First-principles data

With scalar-relativistic CCSD(T), we obtain for a free pair of neutral aluminum and lead atoms (lowest-energy state found, zero impact parameter, as a function of c.m. collision energy) (remark: not checked against measurements) a minimum approach distance at an energy of 300 eV of 0.828 Å.

Calculations on one Sc atom on free-standing graphene with a four-atom hole (one C and its three neighbours) (where it lands, in a periodic sheet of 68 atoms) with r2SCAN+rVV10 yield a work function on the side with the atom of 3.97 eV.

With optB88-vdW//rev-vdW-DF2, we obtain for CH2CHC/Mo3Si(110) (Si-terminated) (remark: the same calculation in rev-vdW-DF2 missed its lab check) a formation energy w.r.t. CH4(g) + H2(g) of 2.98 eV.

With r2SCAN, we obtain for a freestanding 1.33-nm-thick (111)-oriented thin film of cubic Ir [Fm-3m] (6 ML thick) a relaxed interlayer distance between layers 1 and 2 from the top of 2.175 Å, a relaxed interlayer distance between layers 2 and 3 from the top of 2.211 Å and a relaxed interlayer distance between layers 3 and 4 from the top of 2.242 Å.